Computed values

At the LDA level, AlGaSb2 in Pmm2 shows a ΔE_f of -0.15 eV per atom.
At the PBEsol level, Ni2Pt2V in C2/m shows a ΔE_f of -0.34 eV per atom.
According to HSE06, GaBiS2 in P2/c has a ΔE_f of -0.48 eV per atom.
At the HSE06 level, SiO2 in Ibam (remark: doubtful: it includes the strain energy of another functional's geometry) shows a ΔE_f of -2.92 eV per atom. When SiO2 (α quartz, P3121) is measured, the formation enthalpy is -911 kJ/mol (298.15 K).
At the r2SCAN level, B8P5Sb3 in Pm shows a ΔE_f of -0.05 eV per atom.
According to r2SCAN, Cu4LuO8Sc in I-4 has a ΔE_f of -1.85 eV per atom.
At the r2SCAN level, CdLi2Te4Th in P2/m shows a ΔE_f of -1.07 eV per atom.
At the r²SCAN+SOC level, Hf2Rh3Ti in P4/mmm shows a ΔE_f of -0.84 eV per atom.